Compound & Symmetry & System & Method & Result \\
\hline
B2PN & P-4m2 & - & GGA-PBEsol & density 3.212 g/cm³; mean nearest-neighbour distance 1.728 Å; cell parameter a 2.886 Å; lattice parameter c 4.134 Å; average P-site bond length (4 nearest neighbors) 1.888 Å \\
orthorhombic titanium tantalum niobium nitride (TiTaNbN3) & Pmm2 & uniaxially strained by +2% along [001] & DFT-LDA & density of states within about 0.4 eV of the Fermi energy 0.430 states/eV per atom \\
rhombohedral CoPdOSe & R3m & - & CHGNet 0.3.0 (machine-learned potential) & isotropic shear modulus μ (Hill approximation) 10.64 GPa; Hill Young's modulus EH 30.18 GPa; C11 64.12 GPa; C12 50.15 GPa; C13 50.80 GPa; C33 165.1 GPa \\
cubic YHF & F-43m & at 12 GPa & DFT-LDA & average volume per atom 11 A^3/atom \\